HSE06 (relaxed in HSE06) gives F_O in amorphous In-Ga-Zn-O (In:Ga:Zn = 2:1:1) (averaged across sites) (remark: a learned potential made the glass; not checked against measurements) a reaction energy for filling the oxygen vacancy with ½F2 (charge state 0 → +1, Fermi level at the CBM, negative if favorable) of -4.35 eV and a reaction energy for filling the oxygen vacancy with ½F2 (charge state +2 → +1, Fermi level at the CBM, negative if favorable) of -4.51 eV.

DD-PBE0 gives F on O's site in amorphous InGaZnO4 of low density (5.53 g/cm³) (at an O site originally bonded to Ga at 1.91 Å, Zn at 2.01 Å, Zn at 2.03 Å, Zn at 2.19 Å) (remark: a learned potential made the glass; not checked against measurements; one site in one model) a reaction energy for filling the oxygen vacancy with ½F2 (charge state 0 → +1, Fermi level at the CBM, negative if favorable) of -4.52 eV and a reaction energy for filling the oxygen vacancy with ½F2 (charge state +2 → +1, Fermi level at the CBM, negative if favorable) of -5.14 eV.

HSE06 (relaxed in HSE06) predicts that Cl on O's site in amorphous In-Ga-Zn oxide (In:Ga:Zn = 2:3:1) (at an O site originally bonded to Ga at 1.85 Å, Ga at 2.02 Å, In at 2.09 Å) (remark: a learned potential made the glass; not checked against measurements; one site in one model) has a reaction energy for filling the oxygen vacancy with ½Cl2 (charge state 0 → +1, Fermi level at the CBM, negative if favorable) of -1.46 eV and a reaction energy for filling the oxygen vacancy with ½Cl2 (charge state +2 → +1, Fermi level at the CBM, negative if favorable) of -1.21 eV.

DFT-r2SCAN gives F_O in amorphous In-Zn oxide (In:Zn = 1:3) (O site with Zn–O = 2.02 Å and In–O = 2.11, 2.11, 2.45 Å before defect formation) (remark: a learned potential made the glass; not checked against measurements; one site in one model) a reaction energy for filling the oxygen vacancy with ½F2 (charge state 0 → +1, Fermi level at the CBM, negative if favorable) of -5.04 eV and a reaction energy for filling the oxygen vacancy with ½F2 (charge state +2 → +1, Fermi level at the CBM, negative if favorable) of -3.76 eV.

HISS gives F_O in amorphous In-Ga oxide (In:Ga = 2:1) (oxygen site, original nearest neighbors: Ga 1.81 Å, In 2.14 Å, In 2.28 Å) (remark: a learned potential made the glass; not checked against measurements; one site in one model) a reaction energy for filling the oxygen vacancy with ½F2 (charge state 0 → +1, Fermi level at the CBM, negative if favorable) of -4.87 eV and a reaction energy for filling the oxygen vacancy with ½F2 (charge state +2 → +1, Fermi level at the CBM, negative if favorable) of -4.60 eV.

HISS gives Cl_O in amorphous In-Ga oxide (In:Ga = 1:1) (site: O, original bonds: O–Ga 1.85 Å, O–Ga 1.88 Å, O–Ga 2.04 Å) (remark: a learned potential made the glass; not checked against measurements; one site in one model) a reaction energy for filling the oxygen vacancy with ½Cl2 (charge state 0 → +1, Fermi level at the CBM, negative if favorable) of -1.80 eV and a reaction energy for filling the oxygen vacancy with ½Cl2 (charge state +2 → +1, Fermi level at the CBM, negative if favorable) of -2.28 eV.

DD-PBE0 gives N_O in amorphous Ga-Zn oxide (Ga:Zn = 1:1) (oxygen site, original nearest neighbors: Ga 1.80 Å, Zn 1.85 Å, Zn 1.96 Å) (remark: a learned potential made the glass; not checked against measurements, and a related check on crystals missed; one site in one model) a reaction energy for filling the oxygen vacancy with ½N2 (charge state 0 → -1, Fermi level at the CBM, negative if favorable) of -0.17 eV and a reaction energy for filling the oxygen vacancy with ½N2 (charge state +2 → -1, Fermi level at the CBM, negative if favorable) of -2.79 eV.

DFT-HSE06 predicts that F_O in amorphous In-Ga oxide (In:Ga = 1:2) (oxygen site, original nearest neighbors: Ga 1.83 Å, In 2.06 Å, In 2.15 Å) (remark: a learned potential made the glass; not checked against measurements; one site in one model) has a reaction energy for filling the oxygen vacancy with ½F2 (charge state 0 → +1, Fermi level at the CBM, negative if favorable) of -3.37 eV and a reaction energy for filling the oxygen vacancy with ½F2 (charge state +2 → +1, Fermi level at the CBM, negative if favorable) of -3.73 eV.

DD-PBE0 predicts that N_O in amorphous In-Ga oxide (In:Ga = 1:5) (O site originally coordinated by three Ga at 1.91, 2.06 and 2.07 Å and one In at 2.33 Å) (remark: a learned potential made the glass; not checked against measurements, and a related check on crystals missed; one site in one model) has a reaction energy for filling the oxygen vacancy with ½N2 (charge state 0 → -1, Fermi level at the CBM, negative if favorable) of -1.26 eV and a reaction energy for filling the oxygen vacancy with ½N2 (charge state +2 → -1, Fermi level at the CBM, negative if favorable) of -2.60 eV.

DD-PBE0 gives N on O's site in amorphous In-Ga-Zn oxide (In:Ga:Zn = 4:1:1) (at an O site originally bonded to Ga at 2.00 Å, Zn at 2.07 Å, In at 2.27 Å, In at 2.30 Å) (remark: a learned potential made the glass; not checked against measurements, and a related check on crystals missed; one site in one model) a reaction energy for filling the oxygen vacancy with ½N2 (charge state +2 → -1, Fermi level at the CBM, negative if favorable) of 1.39 eV.

DFT-r2SCAN predicts that N on O's site in amorphous In-Ga-Zn oxide (In:Ga:Zn = 4:2:3) (at an O site originally bonded to Ga at 1.85 Å, In at 2.09 Å, In at 2.14 Å) (remark: a learned potential made the glass; not checked against measurements, and a related check on crystals missed; one site in one model; includes a lasting rearrangement of the glass) has a reaction energy for filling the oxygen vacancy with ½N2 (charge state 0 → -1, Fermi level at the CBM, negative if favorable) of 0.56 eV and a reaction energy for filling the oxygen vacancy with ½N2 (charge state +2 → -1, Fermi level at the CBM, negative if favorable) of 1.17 eV.

DFT-r2SCAN predicts that N on O's site in amorphous In2O3 (at an O site originally bonded to In at 2.10 Å, In at 2.18 Å, In at 2.21 Å, In at 2.22 Å) (remark: a learned potential made the glass; not checked against measurements, and a related check on crystals missed; one site in one model) has a reaction energy for filling the oxygen vacancy with ½N2 (charge state +2 → -1, Fermi level at the CBM, negative if favorable) of 2.95 eV.